## amorphous InGaZnO_x (In/Ga/Zn molar ratio 5/1/3), In atom (bonded to 5 O at 2.08 to 2.24 Å) (the lower in coupling of 2 such), defect-free quenched configuration #2
r2SCAN with semicore states results
remark: such values missed their lab check, which had only other elements; a learned potential made the glass; the sign means little, as η is near 1
quadrupole coupling C_Q of ¹¹⁵In: -291 MHz

## Co at the symmetric tilt GB in hcp Ru with boundary plane (10-12) and tilt axis [1-210], solute in place of Ru, solute density per area 1.46 nm⁻²
r2SCAN + Landauer transport results
remark: this method missed its lab check on pure metals' clean boundaries; what a magnetic solute adds depends strongly on the functional; the functionals differ on the solute's moment; may not be converged
specific resistance added to the clean boundary's: -0.019 fΩ m²
specific resistance: 0.525 fΩ m²
mean electron reflection probability: 47.8 %
Landauer conductance per area: 0.9105 ×10¹⁵ S/m²

## Si2N2O in Cmc21, #36, O_N, charge state -1
r2SCAN results
remark: the vacancy's electrons may be shared out unevenly
Bader charge of N (mean over 2 atoms 2.7 Å from the defect's centre): -2.31 e
Bader charge of O (one atom 2.9 Å from the defect's centre): -1.62 e
Bader charge of N (mean over 2 atoms 3.1 Å from the defect's centre): -2.29 e
Bader charge of N (one atom 3.3 Å from the defect's centre): -2.29 e
Bader charge of Si (one atom 3.3 Å from the defect's centre): 3.11 e
Bader charge of O (one atom 3.4 Å from the defect's centre): -1.65 e

## *AlCl2 → *AlCl + *Cl on the Al/Rh-terminated RhAl(110) facet
rev-vdW-DF2 results
remark: this method puts whole depositions too far uphill
reaction energy (each species adsorbed separately): -0.09 eV

## P2* → 2 P* on Ir(211)
harmonic transition-state theory on rev-vdW-DF2 results
remark: this method missed its lab check on barriers
log10 of the backward rate constant in s⁻¹ (300 °C, per site at unit coverages): -0.5

## an O vacancy holding one H in amorphous In-Ga-Zn oxide (In:Ga:Zn = 3:1:2), mean over sites
HSE06 results
remark: a learned potential made the glass; not checked against measurements; the RPA puts such levels lower in energy; leaves out sites that trap nothing, so probably too deep for the whole film; some of its traps are shallow in r2SCAN, and may ionise in a larger cell
transition level below conduction band (+1/-1): -0.97 eV
transition level below conduction band (+1/-1, after any downhill hop at each charge): -1.16 eV

## a-Si3N4 slab terminated by NH2 (4.3 nm⁻²) and NH (4.3 nm⁻²), tetrakis(dimethylamido)hafnium adsorbed on a full inhibitor layer of acetic acid (bound by AcOH + NH2* → C2H3O2* + NH3; 4.3 per nm²), 1.16 nm² supercell, gas pressure 10 Pa
transition-state theory on r2SCAN+rVV10 results
remark: not checked against measurements; one patch of a glass that a learned potential made; the slab has a lower form; with estimated vibrations
log10 of the equilibrium fractional coverage by the intact molecule, ignoring reactions (250 °C): -7.7

## the aqueous cleavage of the Hf-O bond of Hf(OH)3-OY(OH)2(H2O) (a cluster model of doped or mixed HfO2) by OH⁻, 3 further explicit waters, etchant at 1 mol/L, hydrolysis
r2SCAN-D4/SMD//B3LYP-D4 results
remark: this method missed its lab check; the change with temperature is unreliable; the metal has fewer neighbors than in many solids, so may react far more easily than its film; the metal may hold too few waters; ωB97M-V's barriers on metals are below measured ones; forms with a further bridge, which can be much lower, were left out
log10 of the Eyring rate per bond in s⁻¹ (80 °C, 1 mol/L of etchant): 4.4

## thermal ALD of Mo on Mo(110) from MoH2(EtCp)2, then O3, then H2, doses: 10 Pa for 2 s then 100 Pa for 10 s then 100 Pa for 10 s, with 5 s purges
a mean-field microkinetic model on RPBE//rev-vdW-DF2 (worse than guessing on published processes) results
remark: this model missed its lab check; the precursor already loosens a ligand as it lands; the model has no sink for the precursor's carbon, so any that stays limits growth; saturation is unsure, as dense layers rebuild the surface; no growth of Mo, with solid Mo4O11 favoured; that may be false, as this functional puts deposition too far uphill
net Mo growth per cycle (100 °C): 0.00 atoms/nm²
net Mo growth per cycle (200 °C): 0.00 atoms/nm²

## loss of one N atom from adsorbed N2O to the Cu(111) surface, leaving NO* and N*
rev-vdW-DF2 results
remark: this method missed its lab check
activation barrier from the adsorbed reactant: 1.39 eV
energy of the transition state relative to the gas-phase reactant: 1.24 eV

## free-standing (001) slab of tetragonal (P42/nmc) ZrO2 with 6 cation layers, indices based on a 3.6 × 3.6 × 5.2 Å unit cell, +1.5% in-plane biaxial strain, no adsorbates
r2SCAN+rVV10 results
remark: the same calculation in HSE06 missed its lab check; it may have no barrier to the lower form; only metastable; the k-mesh can miss a band edge
ionisation energy (from the bulk band edge, mean of both faces): 7.85 eV

## gas-phase dissociative electron attachment e⁻ + AlMeEt → AlEt + CH3⁻
r2SCAN-D4//ωB97X-D3(BJ) results
remark: not checked against measurements
thermochemical threshold energy at 0 K: 2.17 eV